DFT results

Task: estimate the HSE06 result for a defect pair of substitutional Te and interstitial F in diamond cubic Si (charge 0, spin 1/2, about C3v symmetry, nucleus: Si with 4 Si at 2.36 Å, 4.49 Å from the atom with the most spin, mean of 3 alike) (remark: the cell is far too small for this state; sensitive to the k-mesh).
Answer: net spin on the atom (in its Voronoi cell) 0.004 electrons and net s spin on the atom (in its PAW sphere) 0.003 electrons

Q: What does r²SCAN on HSE06 geometries give for a defect pair of Al on the Si site and a C-on-Si antisite in 3C-SiC (3C polytype, charge 0, spin 1/2, about Cs symmetry, nucleus: Si with 4 C at 1.86 to 1.94 Å, 1.94 Å from the atom with the most spin, mean of 2 alike)?
A: The net spin on the atom (in its Voronoi cell) is 0.003 electrons.